At the r2SCAN on HSE06 geometries level, Sc on Al's site next to Si on Al's site in wurtzite AlN (P63mc) (charge 0, spin 1/2, about C1 symmetry, nucleus: N with 4 Al at 1.86 to 1.90 Å, 3.58 Å from the atom with the most spin) (remark: in a test radical the isotropic part was over 25% off the all-electron value) shows an isotropic ¹⁴N hyperfine coupling a of 39.0 MHz and an axial ¹⁴N hyperfine coupling b (A∥ = a + 2b) of 2.16 MHz.